Formula	System	Theory	Remark	Number of conduction electrons per impurity atom
Cl-doped 2H-MoSe2 (P63/mmc, 6.25% of Se sites substituted, 2.0×10²¹ cm⁻³)	3D bulk layered phase, charge-neutral ordered dopants, undoped r2SCAN+rVV10 cell, 3m dopant site, no spin-orbit	r2SCAN on r2SCAN+rVV10 geometries	not checked against measurements; another form is close in energy, and other methods may prefer it; one dopant per cell can't show mixed charge states	1